Computed values

Task: estimate the GGA-PBEsol result for the Si3C2Ge (1 0 0) surface in I-4m2 (4.9 Å thick).
Answer: WF 4.98 eV

Q: What does GGA-PBE give for the TaTiSiGe (0 1 0) surface in Cm (7.1 Å thick)?
A: The WF is 4.24 eV.

Q: What does revPBE give for the CoPtOSe (11-20) surface in R3m (9.4 Å thick)?
A: The WF is 4.70 eV.

Q: What does GGA-PBE give for the L12 NiFe3 (1 1 1) surface (4.1 Å thick)?
A: The WF is 4.70 eV.

Task: estimate the WC result for the (001) surface of HfNbO4 in I41/a (5.2 Å film).
Answer: WF 3.69 eV

Task: estimate the WC result for the V2N (1 1 0) surface in I4_1/amd (5.6 Å thick).
Answer: WF 3.65 eV

Q: What does GGA-PBEsol give for the ZrHfSe4 (11-20) surface in R-3m (7.4 Å thick)?
A: The WF is 4.85 eV.

Q: What does optB88-vdW give for the (10-10) surface of Ta2ZrN3 in P-62m (9.2 Å film)?
A: The WF is 5.17 eV.

Task: estimate the GGA-PBE result for the Nb2Zr (0 1 0) surface in Fmmm (19.7 Å thick).
Answer: WF 4.27 eV

Task: estimate the r2SCAN+rVV10 result for the CoAs (0 1 0) surface in Pnma (3.5 Å thick) (remark: doubtful).
Answer: WF 5.08 eV

Q: What does rev-vdW-DF2 give for a 2D sheet of MoSeTe in P6_3mc (4-layer) (remark: doubtful)?
A: The WF is 5.69 eV.

Q: What does GGA-PBE give for a thin (100)-oriented layer of Pd3Pt2 (approximately 8 Å thick, {211} in cubic notation, with nickel replacing the outermost palladium)?
A: The WF is 5.06 eV.

Experimentally, WSi2 (I4/mmm) has a work function of 4.7 eV (300 K).
Q: What does DFT-LDA give for the (0001) surface of hexagonal WSi2 in P6222 (6.6 Å film)?
A: The WF is 4.47 eV.

Q: What does DFT-LDA give for the Al2GaN2As (1 0 0) surface in I-4m2 (6.8 Å thick)?
A: The WF is 3.88 eV.

Q: What does PBE+SOC give for a 2D sheet of ReMoS4 in Pm (layer count 1)?
A: The WF is 4.55 eV.

Q: What does GGA-PBE give for the rock-salt BiSc (0 0 1) surface (18.0 Å thick)?
A: The WF is 4.14 eV.

Task: estimate the GGA-PBE result for the (11-20) surface of InAuSb2 in R3m (4.5 Å film).
Answer: WF 4.56 eV

Task: estimate the GGA-PBE result for the Al3In (1 1 0) surface in Pmmm (7.2 Å thick).
Answer: WF 4.04 eV

Task: estimate the vdW-DF2 result for the (010) surface of TiNbSi2 in Immm (4.5 Å film).
Answer: WF 3.61 eV

Task: estimate the GGA-PBEsol result for the (001) surface of Ti2CN in Pmmn (18.1 Å film).
Answer: WF 3.92 eV

Q: What does PBE+D3(BJ) give for a neutral vacant tin site in a sheet of SnSe2 (periodic cell with 36 atoms)?
A: The WF is 6.01 eV.

Task: estimate the PW91 result for the (001) surface of rock-salt InN in Fm-3m (13.9 Å film).
Answer: WF 4.23 eV

Q: What does r²SCAN give for the Sn2InAu (1 1 0) surface in P4/mmm (4.8 Å thick)?
A: The WF is 4.26 eV.

Experiment gives In (tetragonal, In type, I4/mmm) a work function of 4.08 eV.
Q: What does r2SCAN+D4 give for the bcc In (0 0 1) surface (7.4 Å thick)?
A: The WF is 4.22 eV.

Task: estimate the GGA-PBEsol result for the VTiGeSi3 (1 0 0) surface in C2 (4.1 Å thick).
Answer: WF 4.42 eV

Task: estimate the GGA-PBE result for the Hf3CN2 (10-10) surface in P-3m1 (8.3 Å thick).
Answer: WF 3.86 eV

Q: What does r²SCAN give for the (110) surface of CoPtNi in I4mm (9.3 Å film)?
A: The WF is 5.03 eV.

Task: estimate the GGA-PBEsol result for the (001) surface of W3Mo2 in C2/m (10.0 Å film).
Answer: WF 3.94 eV

Task: estimate the GGA-PBEsol result for the L12 NiAu3 (1 1 1) surface in Pm-3m (6.9 Å thick).
Answer: WF 5.33 eV

Q: What does r²SCAN give for a neutral vacant selenium site in a sheet of GeSSe (supercell of 36 atoms at an in-plane biaxial strain of -1%) (remark: doubtful)?
A: The WF is 5.21 eV.

Q: What does r²SCAN give for the W2VSi6 (0 0 1) surface in Immm (9.5 Å thick)?
A: The WF is 4.89 eV.

Q: What does GGA-PBEsol give for the Sn4Ni3 (0 0 1) surface in C2/m (10.0 Å thick)?
A: The WF is 4.36 eV.